crystal, space group, case, method, remark, result
TiRhCu2, I4/mmm, "(100) face, 3.6-Å-thick slab", WC, -, electron work function 4.05 eV
TiVO4, P21/m, -, HISS, -, max. atomic spin moment m_s 0.797 μ_B
CdHg3Zn4Te8, Pmm2, "neutral Te vacancy (V_Te) (next to 1 Cd, 2 Hg and 1 Zn), 32-atom supercell, referenced to the pure elements", HSE06, doubtful: it includes the strain energy of another functional's geometry, ΔE_f 2.30 eV
Ga2AlB2As5, R3m, "Sn substituting for Ga (site 2 of 2), 1 in 6", LDA, doubtful: it includes the strain energy of another functional's geometry, substitution energy E_sub 1.56 eV